Calculations on the antimony-zinc pair (SbSn–ZnSn) in rutile SnO2 in P4_2/mnm (defect charge of -1) with DFT-r2SCAN (remark: such values missed their lab check, which had only other elements) yield an initial-state Sn 3d binding-energy shift from the perfect crystal (one atom 4.6 Å from the defect's centre) of -0.46 eV, an initial-state Sn 3d binding-energy shift from the perfect crystal (one atom 4.7 Å from the defect's centre) of -0.68 eV and an initial-state Sn 3d binding-energy shift from the perfect crystal (one atom 4.8 Å from the defect's centre) of -0.05 eV.